Computed values

Crystal; Case; Method; Remark; Mean adsorption energy per adsorbate (negative if bound) (0.9 per nm²) [eV]; Mean adsorption energy per adsorbate (negative if bound) (6.9 per nm²) [eV]; Mean adsorption energy per adsorbate (negative if bound) (8.6 per nm²) [eV]; Mean adsorption energy per adsorbate (negative if bound) (10.3 per nm²) [eV]; Mean adsorption energy per adsorbate (negative if bound) (11.2 per nm²) [eV]
an adlayer of AlCl on Rh(100); 1.16 nm² cell; optB88-vdW//rev-vdW-DF2; not checked against measurements; -3.72; -3.88; -3.74; -3.56; -3.33